With a learned potential, quasi-harmonic to first order, on a structure that the potential relaxed and DFT didn't, we obtain for GaAl2V3O12 in C2 a mean linear thermal expansion at 300 K by a learned potential of 12.8 10⁻⁶/K, a mean linear thermal expansion from 300 to 1000 K by a learned potential of 14.8 10⁻⁶/K, a mean Grüneisen parameter at 300 K by a learned potential of 0.33 and a thermal pressure coefficient at 300 K by a learned potential of 0.62 MPa/K.